* Mo3Se3S2Te (space group P1), on the lattice of Hf3Se3S2Te: r2SCAN+rVV10 average nearest-neighbor distance 2.471 Å, ⟨d⟩ from the Mo site to its 6 NNs 2.613 Å
* W2C3 (space group P63/mmc), on the lattice of W2N3: rVV10 average nearest-neighbor distance 2.069 Å, average distance from the C site to its first coordination shell 2.138 Å
* tetragonal AuIn₅S₄Se₄ (space group No. 111), cell parameters taken from AgIn₅S₄Se₄: r2SCAN average nearest-neighbor distance 2.541 Å, ⟨d⟩ from the Au site to its 4 NNs 2.620 Å
* hexagonal TiHf₂B₆ (space group No. 191), cell parameters taken from ScHf₂B₆: r2SCAN average nearest-neighbor distance 2.033 Å, ⟨d⟩ from the Ti site to its 12 NNs 2.501 Å
* rhombohedral SbRuO₃ (space group No. 161), cell parameters taken from SbCrO₃: PBEsol average nearest-neighbor distance 2.068 Å, ⟨d⟩ from the Ru site to its 6 NNs 2.031 Å
* tetragonal lanthanum orthoarsenate (space group No. 141), cell parameters taken from LaVO₄: r2SCAN average nearest-neighbor distance 1.827 Å, ⟨d⟩ from the As site to its 4 NNs 1.695 Å
* trigonal HgPbSe (space group No. 156), cell parameters taken from HgSnSe: PBEsol average nearest-neighbor distance 2.920 Å, ⟨d⟩ from the Pb site to its 6 NNs 3.005 Å
* rhombohedral ordered BeS₀.₂Te₀.₈ (space group No. 160), +2% (10-10) biaxial strain, out-of-plane dimension fixed: HSE06 average nearest-neighbor distance 2.346 Å, smallest first-neighbour distance of tellurium 2.417 Å, longest Te bond length in the first coordination shell 2.478 Å
* VCl2 (space group C2/m), +3% shear strain between [010] and [001]: r2SCAN+D3(BJ) average nearest-neighbor distance 2.472 Å, smallest first-neighbour distance of chlorine 2.472 Å, longest Cl bond length in the first coordination shell 2.480 Å
* tetragonal ZrNiSi₂ (space group No. 129), cell parameters taken from TiNiSi₂: r2SCAN average nearest-neighbor distance 2.421 Å, ⟨d⟩ from the Zr site to its 12 NNs 2.702 Å
* monoclinic SnFBr (space group No. 12): rVV10 (remark: doubtful) average nearest-neighbor distance 2.566 Å, smallest first-neighbour distance of tin 2.373 Å, longest Sn bond length in the first coordination shell 2.373 Å
* Cd2SnSiAs4 (space group I-42m), +3.6% uniaxial strain along [100], other dimensions held: r2SCAN average nearest-neighbor distance 2.506 Å, smallest first-neighbour distance of arsenic 2.409 Å, longest As bond length in the first coordination shell 2.704 Å
* rhombohedral CdTl₄P₄S (space group No. 160), cell parameters taken from CdIn₄P₄S: r2SCAN average nearest-neighbor distance 2.539 Å, ⟨d⟩ from the Tl site to its 4 NNs 2.559 Å
* rhombohedral ordered Mg₀.₅Zn₀.₅O (space group No. 160), +3.6% (10-10) biaxial strain, out-of-plane dimension fixed: r2SCAN average nearest-neighbor distance 2.009 Å, smallest first-neighbour distance of oxygen 1.997 Å, longest O bond length in the first coordination shell 2.036 Å
* monoclinic MgHfF₆ (space group No. 12): r2SCAN average nearest-neighbor distance 1.980 Å, angle β between the conventional lattice vectors a and c 125.3 °, ⟨d⟩ from the Hf site to its 6 NNs 1.999 Å
* VGaFe2 (space group P4/mmm), on the lattice of VGaRu2: r2SCAN (remark: doubtful) average nearest-neighbor distance 2.589 Å, ⟨d⟩ from the Fe site to its 8 NNs 2.589 Å
* monoclinic BiTeS (space group No. 12), +3.6% strain along [010], no Poisson relaxation: PBEsol average nearest-neighbor distance 2.727 Å, smallest first-neighbour distance of sulfur 2.687 Å, longest S bond length in the first coordination shell 3.014 Å
* tetragonal LuSi₂TaO₈ (space group No. 119), cell parameters taken from LaSi₂TaO₈: r2SCAN average nearest-neighbor distance 1.752 Å, ⟨d⟩ from the Lu site to its 8 NNs 2.326 Å
* Ga2Al2BP5 (space group R3m), +1.5% biaxial strain in the (10-10) plane, other dimensions held: r2SCAN average nearest-neighbor distance 2.259 Å, smallest first-neighbour distance of phosphorus 1.990 Å, longest P bond length in the first coordination shell 2.391 Å
* RbAgCaH4 (space group I4mm), on the lattice of RbKCaH4: r2SCAN average nearest-neighbor distance 2.141 Å, ⟨d⟩ from the Ag site to its 9 NNs 3.293 Å
* orthorhombic MgRuSn (space group No. 47), cell parameters taken from MgRuGa: r2SCAN average nearest-neighbor distance 2.569 Å, ⟨d⟩ from the Sn site to its 4 NNs 2.495 Å
* orthorhombic TiSnGe₂O₈ (space group No. 44), cell parameters taken from HfSnGe₂O₈: r2SCAN average nearest-neighbor distance 1.930 Å, ⟨d⟩ from the Ti site to its 6 NNs 1.994 Å
* orthorhombic ordered MnFeHf₀.₅Zr₀.₅Si₂ (space group No. 21), +1.8% [010]/[001] shear strain: r2SCAN average nearest-neighbor distance 2.427 Å, smallest first-neighbour distance of silicon 2.300 Å, longest Si bond length in the first coordination shell 2.372 Å
* cubic NaBaAs (space group No. 216), cell parameters taken from NaBaSb: r2SCAN average nearest-neighbor distance 3.430 Å, ⟨d⟩ from the As site to its 8 NNs 3.430 Å